DFT results

Ga2SeSTe [Cc] / r2SCAN / me* 0.40 m₀